First-principles data

1. AsAu2Ba2Sn (P-6m2): MACE-MPA-0 (machine-learned potential) VRH shear modulus G 22.54 GPa, aggregate Young's modulus Y (VRH) 57.04 GPa, elastic tensor component C11 83.92 GPa, elastic tensor component C12 38.22 GPa, elastic tensor component C13 21.40 GPa, elastic tensor component C33 51.81 GPa
2. CuHf5Sb3 (P63/mcm), neutral Hf_{Sb}, 36-atom cell, μi = μi(pure element): HSE06 hybrid DFT (remark: doubtful: it includes the strain energy of another functional's geometry) E_form 2.1 eV
3. (11-20)-oriented ordered Mg0.2Cd0.8S0.6Se0.4 surface (R3m), film thickness 6.3 Å: DFT (PBEsol) theoretical lowest direct band-gap energy E_dir 1.816 eV
4. Ge3Si2Sn (Pmm2), neutral V_{Si} (next to 2 Si and 2 Sn), 24-atom cell, μi = μi(pure element): r2SCAN meta-GGA E_form 2.4 eV